Calculated properties

Within r2SCAN, orthorhombic Al2CuAg [Pmm2, orthorhombic] is found to have a density of states within about 0.4 eV of the Fermi energy of 0.235 states/eV per atom.
N at the O position (N_O) in rhombohedral Hf2CO [R-3m, rhombohedral] (doped with 14.3% nitrogen) was studied in PBE, where its density of states within about 0.4 eV of the Fermi energy equals 0.271 states/eV per atom.
A neutral vacancy on the N sublattice (V_N) in orthorhombic WTaN2 [Imm2, orthorhombic] (32-atom supercell) was studied in PBE, where its density of states within about 0.4 eV of the Fermi energy equals 0.313 states/eV per atom.
A neutral Y-on-Ag antisite (Y_Ag) in B2 YAg (32-atom supercell) was studied in revTPSS, where its density of states within about 0.4 eV of the Fermi energy equals 1.012 states/eV per atom.
Within r2SCAN, Cu substituting for Ni in millerite (NiS) [R3m] (16.7% Cu) is found to have a density of states within about 0.4 eV of the Fermi energy of 0.572 states/eV per atom.
A two-dimensional structure of Sn2TaSSe5 was studied in r2SCAN, where its density of states within about 0.4 eV of the Fermi energy equals 0.210 states/eV per atom.
Within LDA, substitutional Zn (Zn_Ag) in face-centered cubic Ag (1 out of 27) (remark: doubtful) is found to have a density of states within about 0.4 eV of the Fermi energy of 0.294 states/eV per atom.
A neutral vacancy on the Ti sublattice (V_Ti) (next to 1 C and 5 N) in orthorhombic Ti4CN3 [Cmmm, orthorhombic] (32-atom supercell) was studied in PBEsol, where its density of states within about 0.4 eV of the Fermi energy equals 0.302 states/eV per atom.
Ni3Pt5GeSi7 [Pm] was studied in r2SCAN, where its density of states within about 0.4 eV of the Fermi energy equals 0.271 states/eV per atom and its enthalpy of mixing ΔH_mix from the Pm end members Ni8GeSi7 and Pt8GeSi7 equals -1.474 meV per atom.
orthorhombic NbB2 [Cmmm, orthorhombic] was studied in PBEsol, where its density of states within about 0.4 eV of the Fermi energy equals 0.324 states/eV per atom, its direction-averaged Drude plasma frequency equals 8.503 eV and its directionally averaged resistivity–mean free path product equals 6.080 10⁻¹⁶ Ω m².
C at the N position (C_N) (site 3 of 3) in monoclinic Nb2Ti3N5 [C2/m, monoclinic] (1 out of 15) was studied in PBEsol, where its density of states within about 0.4 eV of the Fermi energy equals 0.412 states/eV per atom.
A neutral Ni-on-Si antisite (Ni_Si) (10-fold site) in rhombohedral NiCoSi4 [R-3m, rhombohedral] (24-atom supercell) was studied in PBEsol, where its density of states within about 0.4 eV of the Fermi energy equals 0.349 states/eV per atom.
Sn at the Nb position (Sn_Nb) in hexagonal ordered Ta0.25Nb0.75N [P-6m2, hexagonal] (1 out of 9) was studied in PBE (remark: doubtful), where its density of states within about 0.4 eV of the Fermi energy equals 0.171 states/eV per atom.
Within RPBE, tetragonal NbZrO4 [P-4m2, tetragonal] (remark: doubtful) is found to have a density of states within about 0.4 eV of the Fermi energy of 0.515 states/eV per atom.
Within PBE, Bi at the Sn position (Bi_Sn) (site 1 of 2) in orthorhombic Sn2Ag3Li3 [Pmm2, orthorhombic] (1 out of 8) is found to have a density of states within about 0.4 eV of the Fermi energy of 0.268 states/eV per atom.
Within r2SCAN, tetragonal In4CuAu [I422, tetragonal] is found to have a density of states within about 0.4 eV of the Fermi energy of 0.329 states/eV per atom.